thermal ALD of Pt on Pt(111) from Pt(acac)2, then O2, then H2, doses: 10 Pa for 2 s then 100 Pa for 10 s then 100 Pa for 10 s, with 5 s purges, acac: acetylacetonate
functional: a mean-field microkinetic model on optB88-vdW//rev-vdW-DF2 (worse than guessing on published processes)
remark: this model missed its lab check; the model has no sink for the precursor's carbon, so any that stays limits growth; self-limited growth, with solid C favoured
net GPC (Pt, 100 °C): 1.9 atoms/nm²